Simulation summary

clean Si(100)-p(2×2) buckled-dimer surface after addition of 1.7 HBr per nm², recoil ejection of Br from the surface, kick along the outward normal to the Br atom, which has 1 Br-Si bond to the surface and is outermost, 1.18 nm² cell at 0 K, one trajectory after a recoil of 5.03 eV by r²SCAN molecular dynamics -> site-projected magnetic moment of the Br (atomic spheres) at 16.19 fs 0.00 Bohr magnetons, site-projected magnetic moment of the Br (atomic spheres) at 31.59 fs 0.00 Bohr magnetons, site-projected magnetic moment of the Br (atomic spheres) at 51.39 fs 0.00 Bohr magnetons, site-projected magnetic moment of the Br (atomic spheres) at 77.79 fs 0.00 Bohr magnetons, site-projected magnetic moment of the Br (atomic spheres) at 106.39 fs 0.38 Bohr magnetons, site-projected magnetic moment of the Br (atomic spheres) at 141.59 fs 0.41 Bohr magnetons